{"formula": "Xe", "sg": "P63/mmc", "xc": "DFT (LDA)", "softest optical mode frequency at q = 0 (negative if unstable) [cm⁻¹]": 24.10}
{"formula": "HfCo2B2", "sg": "I4/mmm", "xc": "DFT-PBEsol", "softest optical mode frequency at q = 0 (negative if unstable) [cm⁻¹]": 174.8}
{"formula": "ordered CrTe1.25Se0.75", "sg": "R3", "xc": "DFT-HSE06", "electronic density of states near the Fermi level (within about 0.4 eV) [states/eV per atom]": 0.388, "spin polarisation in the vicinity of the Fermi level [%]": 38.04, "highest spin magnetic moment among all atomic sites [μB]": 3.399, "ΔH_mix relative to CrSe2 (Pa-3) and CrTe2 (Pa-3) [meV atom⁻¹]": 32.44}
{"formula": "Zn4SSe2Te", "sg": "P-4m2", "xc": "DFT-r2SCAN", "remark": "without LO-TO splitting", "top zone-centre optical mode [cm⁻¹]": 287}